According to PET-MAD-S 1.6 (machine-learned potential), Na<sub>2</sub>LiRhH<sub>6</sub> [#164] has a formation energy of -0.4 eV/atom. According to rSCAN, Mg2AlB6 [R-3m] (remark: doubtful: it includes the strain energy of another functional's geometry) has a formation energy of -0.2 eV/atom. At the r2SCAN+SOC level, La<sub>2</sub>Rh<sub>2</sub>Ag [#10] (remark: doubtful: it includes the strain energy of another functional's geometry) shows a formation energy of -0.6 eV/atom. At the PBEsol level, CaMg<sub>5</sub>La<sub>4</sub> [#10] shows a formation energy of 0.0 eV/atom. At the PET-OMat-S (machine-learned potential) level, WGeSi [#123] shows a formation energy of -0.1 eV/atom. At the PBEsol level, ScAu<sub>3</sub>Al<sub>2</sub> [#123] shows a formation energy of -0.6 eV/atom. According to PET-MAD-S 1.6+D3(BJ) (machine-learned potential), AuAlS<sub>2</sub> [#122] has a formation energy of -0.8 eV/atom. According to r2SCAN, Rb<sub>2</sub>PdF<sub>2</sub>I<sub>2</sub> [#25] has a formation energy of -1.8 eV/atom. At the PBEsol level, Fe<sub>5</sub>Al<sub>4</sub>Si [#123] shows a formation energy of -0.4 eV/atom. According to PBEsol, ordered Ag<sub>2</sub>PbSTe<sub>1.5</sub>Se<sub>0.5</sub> [#1] has a formation energy of 0.0 eV/atom. At the rSCAN level, HfV2N [P4/nmm] (remark: doubtful: it includes the strain energy of another functional's geometry) shows a formation energy of -1.0 eV/atom. According to PBEsol, Cs2ZnF4 [I4/mmm] has a formation energy of -2.6 eV/atom. At the PET-OMAD-S (machine-learned potential) level, IrPt<sub>2</sub> [#164] shows a formation energy of 0.0 eV/atom. At the SevenNet-0 (machine-learned potential) level, Pt<sub>7</sub>Ni<sub>2</sub> [#162] shows a formation energy of 0.0 eV/atom. At the r2SCAN level, In2Ga3AsSb4 [R3m] shows a formation energy of -0.2 eV/atom. At the r2SCAN level, TiRu<sub>3</sub>Al<sub>2</sub> [#65] shows a formation energy of -0.8 eV/atom. At the optB86b-vdW level, HgMn<sub>4</sub>S<sub>2</sub>Te<sub>3</sub> [#160] (remark: not the ground state; doubtful: it includes the strain energy of another functional's geometry) shows a formation energy of -0.1 eV/atom. At the r2SCAN+D3(BJ) level, GeInSbSe [P3m1] shows a formation energy of -0.3 eV/atom. At the HSE06 level, MgPd2Cu [P4/mmm] shows a formation energy of -0.6 eV/atom. At the r2SCAN level, LaYMn2Co2P4 [C222] shows a formation energy of -0.9 eV/atom. According to PBEsol+D3(BJ), magnesium hexafluorostannate [#149] has a formation energy of -2.9 eV/atom. According to r2SCAN, KNO2 [Imm2] has a formation energy of -1.0 eV/atom. When KNO2 (rhombic) is measured, the formation enthalpy is -88.39 kcal/mol (298 K). At the HSE06 level, Ba2YZrO6 [C2/m] shows a formation energy of -3.0 eV/atom. According to LDA, Ti2CAs [R-3m] has a formation energy of -0.9 eV/atom. According to HSE06, ordered In<sub>0.75</sub>Al<sub>0.25</sub>N [#6] has a formation energy of -0.3 eV/atom. At the PBEsol level, Al<sub>7</sub>PSb<sub>6</sub> [#119] shows a formation energy of -0.2 eV/atom. According to r2SCAN, HfWSi [#62] has a formation energy of -0.7 eV/atom. According to HSE06+D3(BJ), AsSe<sub>4</sub>SF [#1] has a formation energy of -0.3 eV/atom. At the r2SCAN level, MgIn<sub>2</sub>PbCl<sub>6</sub> [#146] shows a formation energy of -1.4 eV/atom. At the RPA@r2SCAN level, Pb2SrS3 [Immm] shows a formation energy of -1.3 eV/atom. At the TPSS level, CaSiAs<sub>2</sub> [#122] shows a formation energy of -0.6 eV/atom. According to MS2, Ni<sub>2</sub>CuSi [#139] (remark: doubtful: it includes the strain energy of another functional's geometry) has a formation energy of -0.3 eV/atom.